## CsCl-type MnHg (Pm-3m)
r²SCAN results
CIELAB lightness: 70
CIE 1976 a* coordinate: 11
color parameter b*: -13
chroma in the CIE L*a*b* colour space: 17

## Zr6CoSb2 (P-62m)
r²SCAN results
CIELAB lightness: 77
CIE 1976 a* coordinate: -1
color parameter b*: 6
chroma in the CIE L*a*b* colour space: 7

## HfPd7P2 (I4/mmm)
r²SCAN results
CIELAB lightness: 78
CIE 1976 a* coordinate: 1
color parameter b*: 0.00
chroma in the CIE L*a*b* colour space: 1

## CaMg2Au2 (I4/mmm)
r²SCAN results
CIELAB lightness: 90
CIE 1976 a* coordinate: -3
color parameter b*: 4
chroma in the CIE L*a*b* colour space: 5